Computed values

## W(CH3NCH2)* → W* + CH3NCH2* step on silicon-terminated tetragonal WSi2(112)
rev-vdW-DF2 results
remark: an earlier saddle may be higher
W-C bond length in the transition state (breaking bond): 3.20 Å
rigid-slab imaginary frequency at the first-order saddle point, given as a positive number: 57 cm-1
net Bader charge of the adsorbate at the transition state: -0.51 e
ZPE(TS) − ZPE(reactant state): -0.02 eV

## Ba2Nb5O9 (space group P4/mmm), r2SCAN structure
r2SCAN+SOC results
G/A (ballistic) across (001): 0.0723 ×10¹⁵ S/m²
G/A (ballistic) across (100): 0.316 ×10¹⁵ S/m²
G/A (ballistic) across (110): 0.291 ×10¹⁵ S/m²
G/A (ballistic) across (101): 0.299 ×10¹⁵ S/m²
G/A (ballistic) across (111): 0.284 ×10¹⁵ S/m²

## amorphous oxide of In and Ga in the atomic ratio 1:1, O atom (neighbours In at 2.19 Å (which has 4 O), In at 2.20 Å (5 O), In at 2.21 Å (6 O), In at 2.24 Å (5 O); 2.76 Å from the defect) at an O vacancy (charge 0; the missing O was bonded to 2 In and 1 Ga; nearest metals Ga at 1.7 Å, In at 1.9 Å, In at 2.0 Å, Ga at 3.7 Å and In at 3.7 Å), broadening = 1 eV, energy calibrated to expt. ZnO peak
r2SCAN with half a core hole results
remark: not checked against measurements; a learned potential made the glass; the structure isn't a minimum in HSE06
cross section at the 1st of 3 maxima in the O K-edge NEXAFS spectrum: 1.13 Mb
X-ray absorption cross-section σ at the 2nd of 3 O K-edge peaks: 0.70 Mb
σ_abs at the 3rd of 3 O K-edge peaks: 1.08 Mb

## amorphous oxide of Ga and Zn in the atomic ratio 2:1, O atom (bonded to 1 Ga and 3 Zn at 1.91 to 2.10 Å), sample 1, generated by quenching, no defect introduced
HSE06 on r2SCAN geometries results
remark: such values missed their lab check; a learned potential made the glass; the sign means little, as η is near 1
electric quadrupole coupling constant C_Q of the O-17 nucleus: -1.37 MHz